PBEsol gives YSc4InN6 (Cm, no. 8) (remark: without LO-TO splitting) a maximum zone-center phonon frequency (no LO-TO splitting) of 639 cm⁻¹.
PBE predicts that c-BN ((111) biaxial strain, ε = +3%) has a static k value of 7. In the lab, unstrained BN (zincblende, F-43m) shows a static permittivity of 7.1.